DFT results

We ran rev-vdW-DF2 on Cu(hfac)(vtms) adsorbed on Al-terminated θ-CuAl2(001) precovered with 21.9 Cu per nm² (1.83 nm² cell, hfac: hexafluoroacetylacetonate, vtms: vinyltrimethylsilane, SiC5H12) (remark: the surface itself rearranges; the layer rearranges into a lower form than its reference; it may split as it lands; the layer is metastable) and found that its minimum Cu(ads)-Cu(surf) bond distance is 2.42 Å, its d_min(O–Cu), adsorbate O to surface Cu is 1.98 Å, its d_min(C–Cu), adsorbate C to surface Cu is 2.14 Å, its largest Cu-C bond length inside the adsorbate is 2.20 Å, its maximum C-C bond length within the adsorbate is 1.55 Å and its largest C-Si bond length inside the adsorbate is 1.89 Å.